PBE+D3(BJ) gives AgGaSeTe in P3m1 a mean atomic volume of 26 A^3/atom. GGA-PBEsol predicts that HfMoN₂ in P-6m2 ((10-10)-plane biaxial strain: -0.8%) has a mean atomic volume of 11 A^3/atom. PET-MAD-S 1.6 (machine-learned potential) predicts that Y2ScBN4 in P2/m has a mean atomic volume of 12 A^3/atom. r²SCAN gives inverse perovskite Ti₃InN a mean atomic volume of 15 A^3/atom.